## Zn2CdMgS4 (space group I-4, tetragonal), (102)-oriented surface, against: Si
r2SCAN+rVV10 results
E_vac − E_VBM (semilocal DFT): 6.46 eV
electron affinity at the semilocal level: 3.84 eV

## Al14Mg3O24 (space group Cm, monoclinic)
DFT-r2SCAN results
magnetic moment: 0.00 μB per atom

## PtRaSi3 (space group I4mm, tetragonal), (103)-oriented surface
DFT-r2SCAN results
specific surface energy: 0.74 J/m2

## RbLuSe2 (space group R-3m)
DFT-HSE06 results
calculated smallest direct gap: 3.61 eV

## Ag2CdZn3Ga2S8 (space group P1)
DFT-r2SCAN results
enthalpy of formation: -0.78 eV atom⁻¹

## Cr6CN2 (space group P-31m, trigonal)
DFT-r2SCAN results
volume: 10.4 A^3/atom

## Hf11N12 (space group P-1, triclinic)
DFT-r2SCAN results
volume: 11.9 A^3/atom

## antiperovskite InY3C, (210)-oriented surface
r2SCAN+rVV10 results
specific surface energy: 1.73 J/m2